Calculated properties

compound, space group, case, functional, remark, result
Sr9As4S15, #160, -, r2SCAN, signs depend on the cell's orientation, SHG coefficient d33 -28.7 pm/V; SHG coefficient d31 -3.75 pm/V; SHG coefficient d22 0.77 pm/V
Ruddlesden-Popper Fe2Sr3O6, -, 300 K, r²SCAN+U, -, phonon frequency at which cumulative κ_lat reaches 50% of the total 74 1/cm; phonon frequency at which cumulative κ_lat reaches 90% of the total 318 1/cm